| compound | symmetry | case | lab value | theory | remark | result |
|---|---|---|---|---|---|---|
| BaAg₂SiSe₄ | #121 | cadmium dopant on a silver site (CdAg), 25% Cd-doped | undoped BaAg2SiSe4 (tetragonal, I-42m): band gap = 1.83 eV | WC | - | computed largest gap near E_F 0.241 eV; computed energy separation between the highest filled and lowest empty states 0.000 eV |
| Bi₃As₅Te₆ | #6 | - | - | LDA | - | average volume per atom 28.0 Å³ per atom |
| La7RuPt4 | Cm | Co substituting for Pt (site 4 of 4), 1 in 12 | - | HSE | doubtful: it includes the strain energy of another functional's geometry | substitution energy 3.23 eV |
| Ba₂PdSn₆ | #164 | - | - | r²SCAN | - | length of lattice vector a 7.046 Å; cell length c 6.119 Å; crystallographic density D_x 6.901 g/cm3; average nearest-neighbor distance 2.951 Å; smallest interatomic separation 2.759 Å |
| Ru5Rh | P-6m2 | (11-20) surface, 6.7 Å film | - | SOGGA | - | DOS near E_F (about ±0.2 eV) 1.381 states/eV per atom |
| Pd2Se3 | R-3c | neutral Pd vacancy, 30-atom cell, Se-rich | - | LDA | doubtful: it includes the strain energy of another functional's geometry | ΔE_f 0.73 eV |
| CoPd | #187 | - | CoPd (phase not stated): ordered moment = 2 μB (for Co, neutron diffraction) | GGA-PBEsol | - | DOS near E_F (about ±0.4 eV) 1.112 states/eV per atom; spin polarization ratio near the Fermi energy -72.69 %; max. atomic spin moment m_s 1.895 Bohr magnetons; magnetocrystalline anisotropy per atom (positive favours an easy axis over an easy plane) 0.158 meV per atom; magnetocrystalline anisotropy energy per unit volume (positive values favor an easy axis) 1.982 MJ/m³; orbital moment of the most magnetic element 0.091 Bohr magnetons |
| RhPtGe | #216 | neutral platinum-on-rhodium antisite defect (PtRh), 24-atom supercell | - | GGA-PBEsol | - | DOS near E_F (about ±0.4 eV) 0.314 states/eV per atom |
| Mg6PtIn2 | P31m | Zn substituting for Pt, 1 in 6 | - | r²SCAN | - | DOS near E_F (about ±0.4 eV) 0.337 states/eV per atom |
| RuGa₂Al₆ | #157 | neutral aluminum-on-gallium antisite defect (AlGa), 27-atom supercell | - | HSE | - | DOS near E_F (about ±0.4 eV) 0.215 states/eV per atom |
| AuIn₄Sb | #166 | (11-20)-oriented surface, 4.6 Å slab | - | r²SCAN | - | surface formation energy 0.47 J/m2 |
| copper germanide (Cu₃Ge) | #194 | (10-11)-oriented surface, 12.2 Å slab | Cu3Ge (ε1, orthorhombic, Pmmn): work function = 4.47 eV (film, epitaxial on c-plane sapphire, average, calibrated against HOPG, KPFM) | HSE12s | - | work function φ 4.36 eV |